First-principles data

We ran HSE06 ΔSCF on r2SCAN geometries on a Sr atom occupying a Hf lattice site (Sr_Hf) in hafnium zirconium oxide HfZrO4 [Pc, no. 7] (polar orthorhombic phase, Hf and Zr in alternate (001) planes, charge 0, atom: Sr with 8 O at 2.34 to 2.88 Å, part of the defect) (remark: such values missed their lab check, which had only other elements) and found that its ΔE_B(Sr 3d) relative to Sr_Hf (q = -2) is 1.30 eV.